MACE-MPA-0+D3(BJ) (machine-learned potential) run on cubic PbTaSbO6 (F-43m) finished: E_f = -2.10 eV per atom
PBE+U run on Rb3GdO3 (I-43m) finished: maximum spin magnetic moment on a single atom = 6.870 μ_B
MACE-MPA-0 (machine-learned potential) run on NbFeSb half-Heusler finished: cell volume per atom = 17.1 Å^3/atom
r2SCAN run on B2 RhAl finished: B0 = 216 GPa